Calculated properties

Crystal, Space group, Case, Method, Remark, Result
O4SnZr, "Cmmm, no. 65", -, r²SCAN, without LO-TO splitting, highest-frequency Γ mode without LO–TO splitting 765 cm⁻¹
Mg2VO3(PO4), Cm, -, r²SCAN, signs depend on the cell's orientation, electro-optical coefficient r62 1.00 pm/V; electro-optical coefficient r23 -0.79 pm/V; electro-optical coefficient r53 -0.17 pm/V; electro-optical coefficient r42 -0.05 pm/V
Ba2O10P2U, "P-1, no. 2", conduction electrons, HSE06 with spin–orbit coupling, "The electrons are so heavy that they may hop rather than move in bands, which the calculation assumes", "Seebeck coefficient (1e+18 cm⁻³ doping, 600 K) -787 μV/K; Seebeck coefficient (1e+19 cm⁻³ doping, 600 K) -588 μV/K; Seebeck coefficient (1e+20 cm⁻³ doping, 600 K) -389 μV/K; Seebeck coefficient (1e+21 cm⁻³ doping, 600 K) -184 μV/K"
As2ClNd5O10, "C2/m, no. 12", -, r²SCAN, 4f levels left out, E above hull 0.0 meV/atom; crystallographic density D_x 6.15 g cm⁻³
Cs2Te5, "Cmcm, no. 63", -, HSE06 with spin–orbit coupling, -, "thermopower S (undoped, a direction, 600 K) 650 μV/K; thermopower S (undoped, a direction, 900 K) 397 μV/K; Seebeck coefficient S_b of the undoped material at 600 K -619 μV/K; Seebeck coefficient S_b of the undoped material at 900 K -452 μV/K; intrinsic S_cc(600 K) 54 μV/K; intrinsic S_cc(900 K) 15 μV/K"
BaLaON, Pca21, -, HSE, -, electronic dielectric constant 4.53; refractive index 2.13; birefringence magnitude 0.083; sub-gap reflectivity R 0.130; electronic polarisability 12.1 Å³ per formula unit
B4BaO12V3, "P1, no. 1", -, PBEsol+U, -, electronic dielectric constant 8.12; ionic part of the relative permittivity 9.24; refractive index 2.85; birefringence magnitude 0.767; sub-gap reflectivity R 0.231; electronic polarisability 35.0 Å³ per formula unit
Lu3O6Sc, "R-3, no. 148", conduction electrons, HSE06 with spin–orbit coupling, -, "Seebeck coefficient (1e+18 cm⁻³ doping, 900 K) -534 μV/K; Seebeck coefficient (1e+19 cm⁻³ doping, 900 K) -337 μV/K; Seebeck coefficient (1e+20 cm⁻³ doping, 900 K) -155 μV/K"
Rh2(SO4)3, R-3, -, r²SCAN, -, volume 12.4 A^3/atom
O8SnV3, "Cm, no. 8", -, r2SCAN+U and HSE06, -, strongest infrared line wavenumber 454 cm⁻¹; IR intensity of the most intense mode 3358 km/mol; total infrared intensity 14362 km/mol; highest LO frequency of the IR-active modes 1025 cm⁻¹
BaF8Y2, "C2/m, no. 12", holes, r2SCAN with spin–orbit coupling, "The holes are so heavy that they may hop rather than move in bands, which the calculation assumes", (S²σ/τ)_max at T = 300 K 4.7 ×10¹⁰ W/(m K² s); (S²σ/τ)_max at T = 600 K 4.1 ×10¹⁰ W/(m K² s); (S²σ/τ)_max at T = 900 K 4.6 ×10¹⁰ W/(m K² s)
Ho3O3Sb, "C2/m, no. 12", -, r²SCAN, without LO-TO splitting, highest-frequency Γ mode without LO–TO splitting 558 cm⁻¹
ClFNa6O8S2, "Fm-3m, no. 225", conduction electrons, r2SCAN with spin–orbit coupling, -, (S²σ/τ)_max at T = 300 K 3.1 ×10¹⁰ W/(m K² s); (S²σ/τ)_max at T = 600 K 8.6 ×10¹⁰ W/(m K² s); (S²σ/τ)_max at T = 900 K 15 ×10¹⁰ W/(m K² s)
Ga2Th, "I41/amd, no. 141", conduction electrons, r2SCAN with spin–orbit coupling, "The undoped crystal's own electrons and holes change the coefficient by 10 μV/K or more up to 10²⁰ per cm³ at 300 K, up to 10²¹ at 600 K and up to 10²¹ at 900 K, and the second set's often at heavier doping and lower temperature too. Those values, of which some even have their sign reversed, hang on the overlap, and on giving electrons and holes the same relaxation time. r2SCAN can close a real gap. HSE06 gives these bands no gap", "Seebeck coefficient (1e+18 cm⁻³ doping, 900 K) 7 μV/K; Seebeck coefficient (1e+19 cm⁻³ doping, 900 K) 6 μV/K; Seebeck coefficient (1e+20 cm⁻³ doping, 900 K) -7 μV/K; Seebeck coefficient (1e+21 cm⁻³ doping, 900 K) -79 μV/K"
FeSe4V, "Cm, no. 8", -, r2SCAN+rVV10, -, heat of formation -0.55 eV atom⁻¹
BaIn2La2S7, "Pbam, no. 55", -, r²SCAN, -, Fröhlich coupling constant α for electrons 1.36; polaron binding energy E_pol (electron) 38 meV; polaron-renormalized electron effective mass 0.34 m_0; Fröhlich α (holes) 2.23; polaron binding energy E_p (holes) 64 meV; hole-polaron mass m_pol 1.1 m_0